Simulation summary

Calculations on Ga₂NAs [P3m1] (+1% biaxial strain parallel to (11-20)) with r2SCAN yield a lattice strain perpendicular to the (11-20) planes of -0.884 %.
With r2SCAN, we obtain for Hf₆PtAl₂ [P-62m] (-2% biaxial strain parallel to (11-20)) a lattice strain perpendicular to the (11-20) planes of 1.637 %.
With r2SCAN, we obtain for BaSi₂ (barium disilicide) [P6/mmm] (-3% biaxial strain parallel to (11-20)) (remark: doubtful: the k-mesh, or the interpolation on it, may be too coarse) a lattice strain perpendicular to the (11-20) planes of 2.917 %.
With r2SCAN, we obtain for NiAs-type titanium monoselenide [P6₃/mmc] (-1% biaxial strain parallel to (11-20)) a lattice strain perpendicular to the (11-20) planes of 1.089 %.
Calculations on Mg3BN3 [P63/mmc] (+0.5% biaxial strain in the (11-20) plane) with HSE06 yield a lattice strain perpendicular to the (11-20) planes of -0.432 %.
Calculations on WC-type HfS [P-6m2] (+1.2% biaxial strain in the (11-20) plane) with r2SCAN yield a lattice strain perpendicular to the (11-20) planes of -0.928 %.
With PBEsol, we obtain for NiGaO3 [P63/mmc] (+0.5% biaxial strain in the (11-20) plane) a lattice strain perpendicular to the (11-20) planes of -0.587 %.
Calculations on GaAl₆P₄As₃ [R3m] (-1% biaxial strain parallel to (11-20)) with PBEsol yield a lattice strain perpendicular to the (11-20) planes of 0.662 %.